Simulation summary

When Au1 La2 Li1 O6 (#14) is calculated with r²SCAN, the mean atomic volume is 12.5 Å³/atom.
When Ba1 P10 Si7 (#1) is calculated with r²SCAN, the calculated density is 2.87 g/cc, the decomposition energy ΔEd (compound minus competing phases) is -41 meV per atom and the crystal binding energy relative to isolated atoms is 4.18 eV/atom.
We ran r²SCAN on LiGdCl4 (I41/a) and found that its modulus of rigidity (G) is 13 GPa and its elastic modulus (E) is 35 GPa.
When Fe1 H2 O2 (P-3m1) is measured, the density is 3.4 g/cm³ (C6 type) and the cohesive energy is 1918.9 kJ/mol (298.15 K, atomisation enthalpy at 298 K). When Fe1 H2 O2 (#164) is calculated with r²SCAN+rVV10, the calculated density is 3.69 g/cc, the decomposition energy ΔEd (compound minus competing phases) is 85 meV per atom and the crystal binding energy relative to isolated atoms is 4.20 eV/atom.